Simulation summary

* K$_{2}$ZnGe$_{2}$O$_{6}$ (space group C222$_{1}$, No. 20): r²SCAN+rVV10 (remark: no self-trapped carrier was found) self-trapping energy of the electron polaron 0.00 eV
* Sr$_{3}$Sn$_{2}$O$_{7}$ (space group Cmcm, No. 63): r2SCAN meta-GGA (remark: no self-trapped carrier was found) self-trapping energy of the electron polaron 0.00 eV, small electron polaron binding energy on a metal or metalloid site 0.00 eV
* Sn(SeO4)2 (space group P-3): r²SCAN+rVV10 (remark: no self-trapped carrier was found) self-trapping energy of the electron polaron 0.00 eV
* olivine Mg$_{2}$SiO$_{4}$: r2SCAN meta-GGA (remark: no self-trapped carrier was found) self-trapping energy of the electron polaron 0.00 eV, small electron polaron binding energy on a metal or metalloid site 0.00 eV
* CsBSe3 (space group P21/c): r2SCAN meta-GGA self-trapping energy of the electron polaron 0.94 eV, separation between the self-trapped electron level and the bottom of the conduction band 1.86 eV
* double perovskite Ba$_{2}$InTaO$_{6}$: r2SCAN meta-GGA self-trapping energy of the electron polaron 0.62 eV, separation between the self-trapped electron level and the bottom of the conduction band 1.58 eV, Ta-site electron polaron level below the conduction band edge 1.58 eV
* HfSnO$_{4}$ (space group P2/c, No. 13): r2SCAN meta-GGA self-trapping energy of the electron polaron 0.20 eV, separation between the self-trapped electron level and the bottom of the conduction band 1.52 eV, small electron polaron binding energy on a metal or metalloid site 0.20 eV
* GaAsO$_{4}$ (space group Cmmm, No. 65): r2SCAN meta-GGA (remark: no self-trapped carrier was found) self-trapping energy of the electron polaron 0.00 eV